Calculated properties

- PtCuO₂ (space group Pmna), temperature: 300, mass of: Pt, mass: 106.4: Boltzmann equation in the hybrid HSE06, with Pt's mass set to 106.4 (remark: without scattering by spins) lattice thermal conductivity along the b axis at room temperature from the Boltzmann transport equation in HSE06 with the atomic mass of one element changed 61.81 W/mK, lattice thermal conductivity along the c axis at room temperature (BTE, HSE06) with the atomic mass of one element altered 69.42 W/mK
- PtCuF₆ (space group P1̄), temperature: 300, mass of: Pt, mass: 72.6: Boltzmann equation in the hybrid HSE06, with Pt's mass set to 72.6 (remark: without scattering by spins) lattice thermal conductivity along the b axis at room temperature from the Boltzmann transport equation in HSE06 with the atomic mass of one element changed 2.97 W/mK, lattice thermal conductivity along the c axis at room temperature (BTE, HSE06) with the atomic mass of one element altered 3.93 W/mK